DFT results

Compound  System  Theory  Remark  Result
In-Zn-O in the amorphous phase (In:Zn at. ratio 1:1)  Zn atom (bonded to 4 O; 2.25 Å from the defect) at interstitial H (charge -1; as a hydroxyl; nearest metals Zn at 2.3 Å, In at 2.5 Å, In at 2.6 Å, In at 2.8 Å and In at 2.8 Å)  HSE06 on r2SCAN geometries  such values missed their lab check; a learned potential made the glass; metals trap two of the electrons, and in HSE06 such forms are almost never as stable as charge +1; includes a lasting rearrangement of the glass  ⁶⁷Zn NMR quadrupolar coupling parameter C_Q -11.9 MHz
non-crystalline InGaZnO4  Zn atom (bonded to 4 O at 1.87 to 2.19 Å) (the higher in coupling of 2 such), defect-free, melt-quenched sample 2  r2SCAN  such values missed their lab check; a learned potential made the glass  ⁶⁷Zn NMR quadrupolar coupling parameter C_Q 33.4 MHz; quadrupole asymmetry parameter η 0.60
amorphous In-Ga-Zn oxide (In:Ga:Zn = 4:2:3)  Zn atom (bonded to 5 O at 1.99 to 2.37 Å), defect-free, quenched sample 2  HSE06 on r2SCAN geometries  such values missed their lab check; a learned potential made the glass  ⁶⁷Zn NMR quadrupolar coupling parameter C_Q -13.4 MHz
In-Zn-O in the amorphous phase (In:Zn at. ratio 1:5)  Zn atom (bonded to 4 O at 1.94 to 2.01 Å), defect-free, melt-quenched sample 1  LAK on r2SCAN geometries  such values missed their lab check; a learned potential made the glass; the sign means little, as η is near 1  ⁶⁷Zn NMR quadrupolar coupling parameter C_Q 16.1 MHz
amorphous In-Ga-Zn oxide (In:Ga:Zn = 2:1:2)  Zn atom (bonded to 4 O at 1.88 to 2.17 Å), defect-free, quenched sample 1  r2SCAN with semicore states  such values missed their lab check; a learned potential made the glass  ⁶⁷Zn NMR quadrupolar coupling parameter C_Q -28.0 MHz
Ga-Zn-O in the amorphous phase (Ga:Zn at. ratio 1:5)  Zn atom (bonded to 4 O at 1.92 to 2.02 Å), defect-free, melt-quenched sample 2  LAK on r2SCAN geometries  such values missed their lab check; a learned potential made the glass  ⁶⁷Zn NMR quadrupolar coupling parameter C_Q 14.9 MHz
In-Ga-Zn oxide (amorphous, 1:1:4 metal atomic ratio)  Zn atom (bonded to 5 O; 3.64 Å from the defect) at an O vacancy holding one H (charge -1; as H on metal; the missing O was bonded to 4 Zn; nearest metals Zn at 1.9 Å, Zn at 2.1 Å, Zn at 2.1 Å, Zn at 2.8 Å and Zn at 3.0 Å)  r2SCAN  such values missed their lab check; a learned potential made the glass; it may ionize in a larger cell; metals trap two of the electrons, and in HSE06 such forms are almost never as stable as charge +1  ⁶⁷Zn NMR quadrupolar coupling parameter C_Q -14.1 MHz; quadrupole asymmetry parameter η 0.49
amorphous In-Zn oxide (In:Zn = 1:3)  Zn atom (bonded to 4 O at 1.96 to 2.03 Å), defect-free, quenched sample 1  r2SCAN  such values missed their lab check; a learned potential made the glass  ⁶⁷Zn NMR quadrupolar coupling parameter C_Q 37.3 MHz; quadrupole asymmetry parameter η 0.19
In-Ga-Zn oxide (amorphous, 4:1:1 metal atomic ratio)  Zn atom (bonded to 3 O; 3.61 Å from the defect) at an O vacancy (charge +2; the missing O was bonded to 2 In and 2 Zn; nearest metals In at 2.0 Å, Zn at 2.4 Å, In at 2.7 Å, Zn at 2.8 Å and In at 3.4 Å)  r2SCAN  such values missed their lab check; a learned potential made the glass; includes a lasting rearrangement of the glass  ⁶⁷Zn NMR quadrupolar coupling parameter C_Q 55.6 MHz; quadrupole asymmetry parameter η 0.22
In-Ga-Zn oxide (amorphous, 2:2:1 metal atomic ratio)  Zn atom (bonded to 4 O at 1.94 to 2.09 Å), defect-free, melt-quenched sample 4  HSE06 on r2SCAN geometries  such values missed their lab check; a learned potential made the glass  ⁶⁷Zn NMR quadrupolar coupling parameter C_Q -22.7 MHz
In-Ga-Zn oxide (amorphous, 5:1:3 metal atomic ratio)  Zn atom (bonded to 4 O at 1.91 to 2.04 Å), defect-free, melt-quenched sample 4  HSE06 on r2SCAN geometries  such values missed their lab check; a learned potential made the glass  ⁶⁷Zn NMR quadrupolar coupling parameter C_Q -21.2 MHz
Ga-Zn-O in the amorphous phase (Ga:Zn at. ratio 1:2)  Zn atom (bonded to 4 O; 3.75 Å from the defect) at an O vacancy (charge 0; the missing O was bonded to 1 Ga and 2 Zn; nearest metals Zn at 1.4 Å, Ga at 1.5 Å, Zn at 2.2 Å, Ga at 3.2 Å and Ga at 3.5 Å)  LAK on r2SCAN geometries  such values missed their lab check; a learned potential made the glass; the sign means little, as η is near 1  ⁶⁷Zn NMR quadrupolar coupling parameter C_Q -19.5 MHz
amorphous In-Ga-Zn oxide (In:Ga:Zn = 1:3:6)  Zn atom (bonded to 5 O; 2.93 Å from the defect) at interstitial H (charge -1; as a hydroxyl; nearest metals Zn at 2.3 Å, Zn at 2.4 Å, Ga at 2.4 Å, Zn at 2.7 Å and Zn at 2.9 Å)  HSE06 on r2SCAN geometries  such values missed their lab check; a learned potential made the glass; metals trap two of the electrons, and in HSE06 such forms are almost never as stable as charge +1  ⁶⁷Zn NMR quadrupolar coupling parameter C_Q 22.6 MHz
Ga-Zn-O in the amorphous phase (Ga:Zn at. ratio 5:1)  Zn atom (bonded to 5 O at 1.90 to 2.29 Å), defect-free, melt-quenched sample 2  HSE06 on r2SCAN geometries  such values missed their lab check; a learned potential made the glass  ⁶⁷Zn NMR quadrupolar coupling parameter C_Q -25.0 MHz
In-Ga-Zn oxide (amorphous, 3:1:2 metal atomic ratio)  Zn atom (bonded to 4 O at 1.93 to 2.02 Å), defect-free, melt-quenched sample 6  r2SCAN  such values missed their lab check; a learned potential made the glass  ⁶⁷Zn NMR quadrupolar coupling parameter C_Q 15.2 MHz; quadrupole asymmetry parameter η 0.82
In-Ga-Zn oxide (amorphous, 1:1:2 metal atomic ratio)  Zn atom (bonded to 5 O at 1.93 to 2.24 Å), defect-free, melt-quenched sample 4  LAK on r2SCAN geometries  such values missed their lab check; a learned potential made the glass  ⁶⁷Zn NMR quadrupolar coupling parameter C_Q 35.3 MHz